- orthorhombic AgBaLuS$_{3}$ (Cmcm, #63): GGA-PBEsol ρ 6.251 g/cm³, mean distance to the closest neighbouring atom 2.612 angstrom, a-axis length 4.031 angstrom, length of lattice vector b 13.51 angstrom, cell parameter along the c axis 10.07 angstrom, average nearest-neighbor distance around Ag (CN = 4) 2.477 angstrom
- tetragonal AgBa$_{2}$ (I4/mmm, #139): r2SCAN meta-GGA formation energy per atom -0.18 eV/atom
- Ba3SiI2 (Fddd), (010) surface, 3.5 Å film: HSE06 hybrid DFT EA 1.89 eV
- monoclinic Hf$_{2}$PtSe$_{10}$Sn$_{2}$ (Cm, #8), isolated sheet, 1 layer: HISS+SOC calculated E$_{g}$ (direct) 1.953 eV
- orthorhombic Ga$_{2}$N$_{4}$SnZn (Pmm2, #25), V$_{Ga}^{0}$, 32-atom cell: HISS calculated HOMO-LUMO energy gap ΔE$_{HL}$ 1.318 eV, total spin magnetic moment of the cell 3 μB, maximum site-projected spin moment 0.705 μB
- YScB4 (P6/mmm), Zr substituting for Y, 1 in 9: vdW-DF3-opt2 average DOS within approximately ±0.4 eV of the Fermi level 0.309 states/eV per atom
- RaBr4 (P-1): GGA-PBEsol electron effective mass 0.57 mₑ
- trigonal ordered AlP$_{0.5}$As$_{0.5}$ (P3m1, #156), V$_{As}^{0}$ (site 4 of 4), 64-atom cell: r2SCAN meta-GGA average outward displacement of the defect's nearest neighbors -0.172 angstrom, greatest distance moved by any host atom 0.269 angstrom